[r²SCAN] zincblende zinc sulfide in F-43m, (111) plane strained biaxially by +1%: calculated smallest valence-to-conduction band gap at the same k-point = 2.593 eV; vs experimental value: unstrained ZnS (zinc blende, F-43m): band gap = 3.68 eV (direct, bulk)